Relaxed structures from a DFT study of Cu on Ga's site at the threading edge (a-type) dislocation in GaN (P63mc)

They can include metastable forms and reference structures, such as a clean host or a free molecule. Learned potentials proposed many of the starting structures, and made any amorphous part.

The defect in the dipole's cell (CuGa339N340), relaxed in r2SCAN:
680
Lattice="27.1054 0 -0.0001 1.511 27.6512 -0.0001 0 0 10.3674" pbc="T T T"
Ga 22.859 1.597 0
Ga 26.249 1.752 0.001
Ga 2.558 1.938 0.001
Ga 9.423 1.953 0
Ga 4.124 4.737 0.001
Ga 7.865 4.758 0.002
Ga 17.973 9.795 -0.001
Ga 21.075 9.758 0
Ga 24.169 9.836 0.002
Ga 14.908 9.936 -0.001
Ga 27.199 10.037 0.002
Ga 11.896 10.133 -0.001
Ga 22.585 12.544 0.001
Ga 25.596 12.749 0.003
Ga 1.446 13.057 0.001
Ga 10.529 13.128 -0.001
Ga 4.454 13.268 0.001
Ga 7.516 13.29 0
Ga 18.037 15.384 0
Ga 24.037 15.437 0.004
Ga 26.984 15.768 0.003
Ga 12.082 15.868 0
Ga 2.899 15.976 0.005
Ga 9.049 16.018 0.003
Ga 5.971 16.058 0.003
Ga 22.459 18.091 0.018
Ga 1.284 18.689 0.008
Ga 4.384 18.799 0.006
Ga 7.508 18.818 0.004
Ga 10.62 18.751 0.002
Ga 23.388 21.135 0.04
Ga 15.468 21.321 0.008
Ga 26.601 21.363 0.018
Ga 2.69 21.499 0.007
Ga 9.107 21.548 0.002
Ga 12.299 21.46 0.001
Ga 5.9 21.563 0.004
Ga 21.031 23.675 0.002
Ga 17.508 23.909 -0.001
Ga 24.559 23.921 0.009
Ga 27.966 24.119 0.007
Ga 10.799 24.238 0
Ga 4.205 24.252 0.004
Ga 7.506 24.292 0.002
Ga 22.718 26.486 0
Ga 15.933 26.669 -0.001
Ga 26.143 26.666 0.005
Ga 2.448 26.85 0.004
Ga 12.545 26.85 0
Ga 5.837 27 0.001
Ga 9.173 27 0
N 19.671 17.968 1.839
N 17.976 9.803 1.944
N 21.08 9.762 1.944
N 24.176 9.841 1.945
N 14.906 9.951 1.946
N 11.879 10.15 1.945
N 27.213 10.051 1.945
N 3.035 10.379 1.925
N 8.943 10.424 1.925
N 5.989 10.655 1.902
N 19.527 12.533 1.932
N 22.585 12.548 1.935
N 16.505 12.697 1.94
N 25.584 12.771 1.943
N 13.513 12.921 1.943
N 1.436 13.071 1.94
N 10.535 13.141 1.938
N 4.438 13.298 1.932
N 7.528 13.319 1.931
N 21.057 15.218 1.908
N 18.057 15.408 1.932
N 24.021 15.468 1.939
N 15.095 15.694 1.938
N 26.972 15.788 1.946
N 12.094 15.886 1.942
N 2.886 15.995 1.944
N 9.061 16.036 1.942
N 5.971 16.073 1.943
N 22.466 18.111 1.941
N 16.735 18.454 1.926
N 25.353 18.503 1.943
N 13.701 18.629 1.943
N 4.383 18.805 1.95
N 7.513 18.824 1.949
N 10.629 18.762 1.947
N 18.656 21.251 1.89
N 19.523 1.527 1.964
N 16.191 1.587 1.964
N 22.859 1.569 1.966
N 26.25 1.721 1.966
N 12.813 1.751 1.964
N 2.561 1.911 1.968
N 9.418 1.931 1.968
N 5.994 2.092 1.975
N 17.882 4.273 1.959
N 21.166 4.257 1.959
N 24.474 4.328 1.961
N 14.585 4.37 1.96
N 0.732 4.491 1.964
N 11.24 4.539 1.964
N 4.168 4.709 1.972
N 7.816 4.731 1.974
N 19.524 6.999 1.953
N 22.736 7.019 1.954
N 16.322 7.068 1.953
N 25.959 7.136 1.955
N 13.12 7.213 1.955
N 2.094 7.359 1.953
N 9.892 7.418 1.954
N 5.213 7.8 1.952
N 6.781 7.812 1.955
N 1.282 18.702 1.95
N 23.299 21.116 2.003
N 15.497 21.316 1.962
N 26.547 21.341 1.974
N 2.672 21.487 1.961
N 9.111 21.542 1.956
N 12.313 21.455 1.955
N 5.897 21.555 1.958
N 21.038 23.653 1.979
N 17.502 23.91 1.963
N 24.548 23.876 1.977
N 14.127 24.073 1.96
N 27.957 24.081 1.968
N 4.2 24.227 1.965
N 10.802 24.218 1.961
N 7.505 24.274 1.962
N 19.35 26.463 1.969
N 22.718 26.459 1.971
N 15.931 26.648 1.964
N 26.138 26.627 1.969
N 2.444 26.814 1.967
N 12.547 26.823 1.964
N 5.831 26.971 1.968
N 9.176 26.974 1.967
Cu 19.608 19.747 2.146
Ga 17.849 0.674 2.59
Ga 21.194 0.669 2.592
Ga 14.466 0.833 2.592
Ga 24.584 0.817 2.595
Ga 0.89 1.001 2.596
Ga 11.08 1.01 2.594
Ga 4.309 1.174 2.593
Ga 7.678 1.178 2.592
Ga 16.215 3.436 2.591
Ga 19.52 3.375 2.592
Ga 22.832 3.417 2.592
Ga 12.878 3.591 2.592
Ga 26.187 3.56 2.593
Ga 2.485 3.751 2.598
Ga 9.496 3.774 2.597
Ga 5.995 3.971 2.598
Ga 17.907 6.116 2.592
Ga 21.136 6.098 2.592
Ga 14.683 6.214 2.591
Ga 24.376 6.168 2.592
Ga 0.532 6.327 2.592
Ga 11.447 6.38 2.591
Ga 3.821 6.533 2.592
Ga 8.175 6.558 2.594
Ga 19.519 8.836 2.593
Ga 16.399 8.909 2.594
Ga 22.653 8.855 2.595
Ga 25.764 8.97 2.597
Ga 13.322 9.057 2.595
Ga 1.704 9.185 2.598
Ga 10.292 9.251 2.596
Ga 4.612 9.556 2.59
Ga 7.379 9.575 2.591
Ga 17.976 11.633 2.591
Ga 21.06 11.588 2.591
Ga 24.143 11.669 2.596
Ga 14.944 11.796 2.592
Ga 27.157 11.893 2.595
Ga 11.949 12.003 2.591
Ga 3.009 12.2 2.594
Ga 8.976 12.245 2.592
Ga 5.99 12.41 2.593
Ga 19.512 14.345 2.584
Ga 22.595 14.355 2.591
Ga 16.499 14.533 2.588
Ga 25.588 14.603 2.595
Ga 13.533 14.774 2.587
Ga 1.439 14.902 2.595
Ga 10.535 14.975 2.592
Ga 4.448 15.102 2.596
Ga 7.51 15.124 2.595
Ga 21.073 16.988 2.571
Ga 18.087 17.238 2.561
Ga 24.025 17.285 2.594
Ga 15.159 17.547 2.581
Ga 26.934 17.627 2.596
Ga 12.128 17.725 2.59
Ga 2.861 17.818 2.598
Ga 5.955 17.894 2.595
Ga 9.058 17.86 2.593
Ga 21.982 19.842 2.559
Ga 17.02 20.294 2.575
Ga 25.029 20.308 2.601
Ga 13.863 20.461 2.591
Ga 28.211 20.522 2.599
Ga 4.306 20.632 2.595
Ga 10.691 20.592 2.591
Ga 7.504 20.653 2.593
Ga 22.88 22.932 2.607
Ga 19.176 22.958 2.576
Ga 15.76 23.139 2.584
Ga 26.317 23.161 2.599
Ga 2.565 23.316 2.595
Ga 12.429 23.286 2.588
Ga 5.866 23.388 2.593
Ga 9.142 23.376 2.591
Ga 21.033 25.553 2.588
Ga 17.591 25.733 2.59
Ga 24.469 25.719 2.595
Ga 14.199 25.905 2.591
Ga 27.887 25.913 2.597
Ga 4.17 26.066 2.594
Ga 7.505 26.116 2.592
Ga 10.833 26.058 2.591
N 17.911 6.121 4.545
N 21.129 6.106 4.545
N 14.708 6.215 4.544
N 24.351 6.175 4.545
N 0.451 6.32 4.541
N 11.532 6.367 4.541
N 3.564 6.492 4.521
N 8.438 6.514 4.523
N 19.517 8.834 4.537
N 16.402 8.9 4.537
N 22.647 8.853 4.538
N 13.34 9.041 4.536
N 25.747 8.961 4.537
N 1.665 9.165 4.533
N 10.334 9.227 4.533
N 4.54 9.542 4.502
N 7.454 9.559 4.504
N 17.969 11.623 4.53
N 21.06 11.583 4.53
N 24.147 11.662 4.533
N 14.938 11.78 4.533
N 27.162 11.878 4.535
N 11.945 11.981 4.535
N 3.005 12.195 4.525
N 8.981 12.239 4.525
N 5.991 12.375 4.513
N 19.506 14.338 4.516
N 22.598 14.355 4.521
N 16.496 14.524 4.525
N 25.596 14.592 4.534
N 13.523 14.751 4.533
N 1.445 14.891 4.535
N 10.527 14.962 4.533
N 4.454 15.086 4.531
N 7.502 15.107 4.53
N 21.064 17.004 4.481
N 18.104 17.25 4.491
N 24.009 17.282 4.525
N 15.165 17.525 4.53
N 26.923 17.615 4.542
N 12.127 17.713 4.537
N 2.857 17.809 4.541
N 5.95 17.888 4.54
N 9.053 17.851 4.538
N 21.791 19.902 4.538
N 17.134 20.266 4.528
N 13.901 20.457 4.547
N 4.295 20.636 4.55
N 10.7 20.593 4.546
N 7.502 20.657 4.547
N 19.219 22.959 4.544
N 17.846 0.696 4.558
N 21.197 0.694 4.56
N 24.585 0.848 4.558
N 14.468 0.854 4.556
N 0.888 1.03 4.559
N 11.082 1.034 4.557
N 4.313 1.207 4.563
N 7.674 1.209 4.563
N 19.519 3.392 4.553
N 22.83 3.437 4.553
N 16.216 3.452 4.552
N 12.886 3.605 4.553
N 26.179 3.581 4.554
N 2.472 3.767 4.561
N 9.51 3.784 4.561
N 5.995 4.03 4.574
N 24.944 20.308 4.56
N 28.182 20.524 4.555
N 22.861 22.956 4.578
N 15.779 23.142 4.552
N 26.3 23.177 4.565
N 2.557 23.334 4.558
N 12.435 23.299 4.552
N 5.863 23.403 4.554
N 9.142 23.389 4.552
N 21.034 25.579 4.567
N 17.601 25.746 4.558
N 24.467 25.751 4.564
N 14.202 25.926 4.555
N 27.885 25.941 4.56
N 4.171 26.094 4.559
N 7.504 26.137 4.557
N 10.83 26.082 4.557
Ga 4.886 7.718 5.086
Ga 7.112 7.734 5.089
Ga 18.882 21.119 5.114
Ga 19.52 1.549 5.183
Ga 16.187 1.611 5.182
Ga 22.86 1.598 5.184
Ga 12.817 1.771 5.183
Ga 26.248 1.751 5.185
Ga 2.557 1.936 5.185
Ga 9.424 1.951 5.183
Ga 5.995 2.125 5.181
Ga 17.881 4.287 5.181
Ga 21.162 4.274 5.182
Ga 24.466 4.347 5.181
Ga 14.591 4.384 5.179
Ga 0.712 4.506 5.179
Ga 11.261 4.548 5.177
Ga 4.123 4.737 5.185
Ga 7.866 4.757 5.185
Ga 19.522 7.005 5.181
Ga 22.721 7.026 5.182
Ga 16.333 7.071 5.18
Ga 25.913 7.139 5.18
Ga 13.166 7.21 5.178
Ga 1.948 7.351 5.18
Ga 10.043 7.405 5.18
Ga 17.974 9.799 5.183
Ga 21.075 9.761 5.184
Ga 24.169 9.839 5.187
Ga 14.911 9.942 5.182
Ga 27.197 10.041 5.186
Ga 11.897 10.135 5.183
Ga 3.013 10.377 5.18
Ga 8.97 10.421 5.18
Ga 5.991 10.578 5.168
Ga 19.521 12.532 5.182
Ga 22.584 12.548 5.186
Ga 16.498 12.69 5.18
Ga 25.592 12.758 5.186
Ga 13.505 12.902 5.181
Ga 1.445 13.059 5.185
Ga 10.53 13.129 5.183
Ga 4.453 13.269 5.184
Ga 7.516 13.29 5.184
Ga 21.044 15.239 5.179
Ga 18.059 15.421 5.17
Ga 24.023 15.454 5.185
Ga 15.087 15.672 5.179
Ga 26.982 15.77 5.189
Ga 12.087 15.869 5.183
Ga 2.897 15.977 5.189
Ga 9.051 16.019 5.186
Ga 5.971 16.059 5.187
Ga 19.675 18.085 5.162
Ga 22.435 18.111 5.16
Ga 16.755 18.429 5.174
Ga 25.335 18.482 5.204
Ga 13.713 18.611 5.182
Ga 1.273 18.687 5.194
Ga 4.379 18.798 5.19
Ga 7.51 18.818 5.187
Ga 10.63 18.75 5.186
N 20.45 19.91 5.182
Ga 23.226 21.13 5.184
Ga 15.577 21.296 5.171
Ga 26.508 21.341 5.181
Ga 2.659 21.493 5.188
Ga 9.117 21.545 5.184
Ga 12.337 21.453 5.181
Ga 5.894 21.561 5.186
Ga 21.032 23.7 5.196
Ga 17.524 23.898 5.182
Ga 24.543 23.913 5.198
Ga 14.139 24.084 5.182
Ga 27.952 24.105 5.191
Ga 4.2 24.247 5.187
Ga 10.806 24.232 5.183
Ga 7.506 24.288 5.185
Ga 19.344 26.491 5.182
Ga 22.718 26.492 5.186
Ga 15.937 26.664 5.185
Ga 26.139 26.662 5.189
Ga 2.445 26.844 5.187
Ga 12.55 26.844 5.184
Ga 5.836 26.997 5.185
Ga 9.174 26.996 5.183
N 18.589 21.161 7.044
N 19.522 1.524 7.148
N 16.192 1.585 7.148
N 22.857 1.567 7.15
N 12.815 1.748 7.148
N 26.25 1.721 7.149
N 17.882 4.272 7.143
N 21.165 4.256 7.143
N 24.473 4.328 7.145
N 14.585 4.369 7.144
N 0.731 4.491 7.148
N 11.24 4.537 7.148
N 19.525 6.999 7.136
N 22.735 7.02 7.137
N 16.322 7.067 7.137
N 25.958 7.136 7.139
N 13.119 7.211 7.138
N 2.094 7.36 7.136
N 9.892 7.417 7.137
N 5.212 7.8 7.135
N 6.78 7.811 7.138
N 17.977 9.802 7.127
N 21.079 9.763 7.127
N 24.174 9.845 7.129
N 14.905 9.948 7.129
N 11.878 10.148 7.129
N 27.211 10.052 7.128
N 3.035 10.379 7.109
N 8.943 10.423 7.109
N 5.988 10.655 7.085
N 19.526 12.537 7.116
N 22.579 12.557 7.119
N 16.5 12.688 7.12
N 25.581 12.774 7.125
N 13.511 12.919 7.127
N 1.434 13.071 7.124
N 10.534 13.14 7.122
N 4.437 13.298 7.116
N 7.527 13.319 7.115
N 21.044 15.242 7.095
N 18.039 15.392 7.1
N 24.013 15.471 7.116
N 15.087 15.688 7.124
N 26.968 15.788 7.13
N 12.089 15.885 7.125
N 2.883 15.995 7.127
N 9.058 16.035 7.125
N 5.969 16.073 7.126
N 19.568 17.967 7.058
N 22.44 18.122 7.072
N 16.707 18.446 7.117
N 25.34 18.503 7.142
N 13.686 18.628 7.125
N 1.276 18.7 7.135
N 4.38 18.805 7.133
N 7.509 18.824 7.132
N 10.623 18.762 7.129
N 23.348 21.137 7.116
N 15.472 21.315 7.117
N 26.57 21.35 7.13
N 2.679 21.489 7.139
N 9.108 21.543 7.136
N 12.303 21.457 7.132
N 5.898 21.556 7.139
N 17.503 23.884 7.145
N 14.123 24.073 7.142
N 4.201 24.228 7.147
N 10.801 24.219 7.144
N 7.505 24.274 7.145
N 15.935 26.639 7.148
N 2.445 26.816 7.15
N 12.547 26.822 7.147
N 2.561 1.911 7.152
N 9.418 1.931 7.151
N 5.994 2.092 7.158
N 4.168 4.709 7.156
N 7.816 4.731 7.157
N 21.031 23.627 7.172
N 24.553 23.878 7.163
N 27.961 24.083 7.15
N 19.35 26.456 7.154
N 22.714 26.452 7.157
N 26.139 26.628 7.153
N 5.831 26.972 7.151
N 9.176 26.974 7.15
Ga 19.678 19.753 7.641
Ga 17.849 0.668 7.775
Ga 21.192 0.664 7.776
Ga 14.469 0.828 7.775
Ga 24.584 0.818 7.778
Ga 0.89 1.002 7.779
Ga 11.08 1.01 7.777
Ga 4.309 1.175 7.776
Ga 7.678 1.178 7.775
Ga 16.216 3.434 7.775
Ga 19.52 3.373 7.775
Ga 22.831 3.415 7.776
Ga 12.879 3.589 7.775
Ga 26.186 3.56 7.777
Ga 2.485 3.752 7.781
Ga 9.496 3.773 7.78
Ga 5.995 3.971 7.781
Ga 17.907 6.115 7.775
Ga 21.135 6.098 7.776
Ga 14.684 6.213 7.775
Ga 24.376 6.168 7.776
Ga 0.532 6.328 7.775
Ga 11.447 6.379 7.774
Ga 3.821 6.533 7.776
Ga 8.175 6.558 7.778
Ga 19.519 8.836 7.777
Ga 16.399 8.908 7.777
Ga 22.652 8.856 7.778
Ga 25.762 8.971 7.78
Ga 13.321 9.055 7.778
Ga 1.703 9.185 7.781
Ga 10.291 9.25 7.78
Ga 4.612 9.556 7.774
Ga 7.378 9.574 7.774
Ga 17.975 11.633 7.775
Ga 21.059 11.59 7.775
Ga 24.139 11.673 7.779
Ga 14.94 11.791 7.775
Ga 27.154 11.894 7.778
Ga 11.947 12.001 7.775
Ga 3.008 12.2 7.778
Ga 8.974 12.245 7.776
Ga 5.989 12.41 7.777
Ga 19.503 14.349 7.768
Ga 22.584 14.366 7.777
Ga 16.489 14.518 7.771
Ga 25.583 14.604 7.78
Ga 13.526 14.77 7.773
Ga 1.436 14.902 7.78
Ga 10.532 14.973 7.776
Ga 4.446 15.102 7.78
Ga 7.508 15.123 7.779
Ga 21.036 17.017 7.759
Ga 18.022 17.196 7.781
Ga 24.004 17.275 7.79
Ga 15.132 17.54 7.771
Ga 26.931 17.623 7.788
Ga 12.117 17.723 7.775
Ga 2.859 17.817 7.782
Ga 5.952 17.893 7.779
Ga 9.053 17.859 7.777
Ga 16.945 20.283 7.786
Ga 25.095 20.328 7.8
Ga 1.121 20.525 7.779
Ga 13.842 20.463 7.767
Ga 4.31 20.632 7.777
Ga 10.684 20.593 7.772
Ga 7.503 20.653 7.775
Ga 19.145 22.902 7.764
Ga 22.893 22.923 7.801
Ga 15.747 23.13 7.767
Ga 26.326 23.165 7.783
Ga 2.568 23.317 7.778
Ga 12.424 23.287 7.771
Ga 5.866 23.388 7.776
Ga 9.141 23.377 7.774
Ga 21.027 25.536 7.777
Ga 17.594 25.717 7.772
Ga 24.47 25.72 7.78
Ga 14.198 25.904 7.773
Ga 27.889 25.915 7.779
Ga 4.17 26.067 7.777
Ga 7.505 26.116 7.775
Ga 10.832 26.059 7.774
Ga 22.321 19.795 7.942
N 19.59 19.74 9.454
N 17.846 0.693 9.742
N 21.196 0.691 9.743
N 14.467 0.858 9.738
N 24.586 0.851 9.742
N 0.89 1.035 9.743
N 11.08 1.038 9.741
N 4.314 1.21 9.747
N 7.673 1.211 9.746
N 19.519 3.39 9.736
N 22.829 3.436 9.737
N 16.217 3.451 9.736
N 12.886 3.606 9.736
N 26.179 3.582 9.737
N 2.473 3.768 9.745
N 9.509 3.786 9.745
N 17.911 6.12 9.728
N 21.129 6.105 9.729
N 14.708 6.213 9.727
N 24.351 6.174 9.728
N 0.451 6.319 9.725
N 11.531 6.366 9.725
N 3.565 6.492 9.705
N 8.437 6.514 9.707
N 19.517 8.831 9.721
N 16.401 8.898 9.72
N 22.647 8.851 9.721
N 13.338 9.038 9.72
N 25.747 8.959 9.72
N 1.667 9.163 9.716
N 10.333 9.226 9.717
N 4.54 9.541 9.686
N 7.454 9.559 9.687
N 17.967 11.617 9.714
N 21.06 11.578 9.714
N 24.149 11.657 9.716
N 14.931 11.77 9.717
N 27.167 11.871 9.718
N 11.942 11.979 9.719
N 3.006 12.194 9.709
N 8.98 12.237 9.709
N 5.991 12.374 9.697
N 19.501 14.33 9.7
N 22.6 14.348 9.705
N 16.476 14.497 9.709
N 25.609 14.574 9.716
N 13.515 14.746 9.718
N 1.449 14.888 9.719
N 10.523 14.96 9.717
N 4.455 15.084 9.714
N 7.501 15.105 9.714
N 21.072 16.999 9.663
N 18.029 17.174 9.699
N 24.037 17.238 9.712
N 15.13 17.517 9.715
N 26.94 17.61 9.727
N 12.112 17.71 9.722
N 2.866 17.806 9.725
N 9.047 17.849 9.722
N 5.952 17.886 9.723
N 22.323 19.813 9.745
N 16.923 20.289 9.732
N 25.125 20.344 9.748
N 1.138 20.529 9.735
N 13.83 20.461 9.726
N 4.313 20.636 9.732
N 10.677 20.593 9.728
N 7.5 20.656 9.73
N 19.178 22.954 9.724
N 15.75 23.157 9.737
N 26.328 23.193 9.75
N 2.568 23.34 9.742
N 12.422 23.305 9.736
N 5.865 23.405 9.738
N 9.138 23.392 9.736
N 17.594 25.753 9.738
N 24.474 25.758 9.747
N 14.195 25.937 9.738
N 27.892 25.952 9.743
N 4.174 26.098 9.743
N 7.504 26.14 9.74
N 10.826 26.087 9.74
N 5.995 4.031 9.757
N 22.899 22.95 9.768
N 21.033 25.564 9.752
Ga 4.886 7.718 10.27
Ga 7.112 7.734 10.273
Ga 19.628 18.066 10.27
Ga 16.724 18.431 10.345
Ga 18.693 21.124 10.293
Ga 19.52 1.547 10.366
Ga 16.188 1.61 10.365
Ga 12.816 1.773 10.366
Ga 5.995 2.126 10.365
Ga 17.881 4.286 10.365
Ga 21.162 4.272 10.365
Ga 24.466 4.346 10.364
Ga 14.591 4.383 10.363
Ga 0.713 4.506 10.362
Ga 11.26 4.548 10.361
Ga 19.522 7.003 10.365
Ga 22.721 7.025 10.365
Ga 16.333 7.069 10.364
Ga 25.913 7.137 10.364
Ga 13.165 7.208 10.362
Ga 1.948 7.349 10.364
Ga 10.043 7.405 10.364
Ga 3.014 10.376 10.364
Ga 8.97 10.42 10.363
Ga 5.991 10.578 10.352
Ga 19.52 12.526 10.365
Ga 16.49 12.675 10.366
Ga 13.503 12.899 10.364
Ga 21.043 15.238 10.356
Ga 15.081 15.667 10.359
Ga 25.343 18.491 10.364
Ga 13.692 18.614 10.366
Ga 14.125 24.099 10.366
Ga 19.343 26.486 10.365
